Q: What does rev-vdW-DF2 give for CH3C(C)CHC(C)CH3* on CN-precovered Ru(0001), 2.0 CN nm⁻² (1.02 nm² surface supercell) (remark: this method missed its lab check on clean surfaces)?
A: The ΔEf [CH4(g)/H2(g) reference] is 4.66 eV and the change in E_ads with respect to the pristine surface (positive = less strongly bound) is 0.03 eV.

Task: estimate the rev-vdW-DF2 result for CF3 adsorbed on Rh(111) already carrying 4.0 N adatoms per square nanometre (1.01 nm² surface supercell) (remark: this method missed its lab check on clean surfaces).
Answer: formation energy E_f with respect to gaseous HF, CH4 and H2 2.21 eV and change in E_ads with respect to the pristine surface (positive = less strongly bound) 0.11 eV